Calculated properties

the aqueous cleavage of the Si-Si bond of Si(SiH3)3-SiH3 (a cluster model of silicon) by water (helped by NH3), 3 further explicit waters, etchant at 1 mol/L, associative path
functional: ωB97M-V/SMD//B3LYP-D4
remark: this method missed its lab check
ΔEel(separated reactants → product complex): -67.0 kJ/mol

product complex of the gas-phase protolysis Ru(dmpd)2 + N2H4 → Ru(NH2NH)(dmpd) + Hdmpd, singlet; Hdmpd: 2,4-dimethyl-1,3-pentadiene, dmpd: 2,4-dimethylpentadienyl
functional: PBE0-D3(BJ)//ωB97X-D3(BJ)
remark: not checked against measurements
H(298 K) − ΣH(free reactants, 298 K): 56.8 kJ/mol

indium zinc oxide (amorphous, 1 In per 2 Zn), Zn atom (bonded to 3 O; to 4 O without the defect; 3.49 Å from the defect) at interstitial H (charge -1; as a hydroxyl; nearest metals Zn at 2.4 Å, Zn at 2.5 Å, Zn at 2.5 Å, Zn at 2.5 Å and In at 3.1 Å)
functional: HSE06 on r²SCAN geometries
remark: such values missed their lab check; a learned potential made the glass; it may ionize in a larger cell; metals trap two of the electrons, and in HSE06 such forms are almost never as stable as charge +1; includes a lasting rearrangement of the glass
⁶⁷Zn quadrupolar coupling constant C_Q: -20.3 MHz

aluminum nitride, defect pair of a vacancy on the Al sublattice and a Ga-on-Al substitution, charge -3, atom: N with 3 Al at 1.78 to 1.80 Å, 2.1 Å from the defect
functional: HSE06 ΔSCF on r²SCAN geometries
remark: such values missed their lab check
change in nitrogen 1s binding energy from its perfect-crystal value: -3.05 eV